Calculated properties

orthorhombic Ga2 Sc1 (space group Cmcm, no. 63) by r2SCAN meta-GGA → density 5.546 g/cm³, mean distance to the nearest neighbour 2.770 Å, lattice constant a 4.221 Å, lattice constant b 14.11 Å, lattice constant c 3.707 Å, mean distance from the Ga site to its 8 nearest neighbours 2.866 Å
WNb2Co (space group R-3m) by r2SCAN meta-GGA → formation energy 0.4 eV/atom
trigonal Co1 O6 Pd1 Sr1 (space group P-31m, no. 162) by optPBE-vdW → largest spin moment on one atom 1.105 μB
tetragonal Ga2 Se2 Te1 (space group I4_1md, no. 109), +1% isotropic strain within the (100) plane by DFT (PBEsol) → hole mass (harmonic mean over directions) 0.382 m_e, energy relative to the unstrained cell 0.672 meV/atom, mean in-plane stress, positive in tension 0.501 GPa
LiLuO2 (space group I41/amd) by DFT-LDA → hole mass (harmonic mean over directions) 0.916 m_e
Cs5AuO2Te (space group P4/mmm), +1.5% uniaxial strain along [001], other dimensions held by DFT (PBEsol) → median energy of the optical transitions 5.382 eV, energy relative to the unstrained cell 0.986 meV/atom, uniaxial stress, positive in tension 0.619 GPa
tetragonal Ge3 Ta1 Zr4 (space group I4/mcm, no. 140) by r2SCAN meta-GGA → density 8.382 g/cm³, mean distance to the nearest neighbour 2.756 Å, lattice constant a 10.62 Å, lattice constant c 5.364 Å, mean distance from the Ta site to its 6 nearest neighbours 2.701 Å
tetragonal Fe1 Hf1 Ni6 (space group P4/mmm, no. 123), uniaxial [001] strain of -1% by PBEsol+DMFT → theoretical band gap 0.0 eV